crystal; symmetry; system; theory; net magnetic moment [μB/atom]
CrP₂Se₆; R3; under biaxial strain of +3% in the (0001) plane, other dimensions fixed; DFT-HSE06; 0.2
WFeIr₆; P4/mmm; -; vdW-DF-cx; 0.0
FeCu₃C₆N₆; P3̄1m; -; DFT-PBEsol; 0.1
Ni2In-type MnFeGe; -; -; DFT-PBEsol; 0.9
CoSnO₃; R3̄; under uniaxial strain of -3% in the [0001] direction, other dimensions fixed; DFT-r2SCAN; 0.6
Zr2VFe3; R-3m; spins 120° order; DFT-PBEsol; 0.0
CoRhAg₁₄; Cmmm; -; DFT (LDA); 0.1
PuAl3; Pm-3m; +3% biaxial strain in the (001) plane; rVV10; 0.0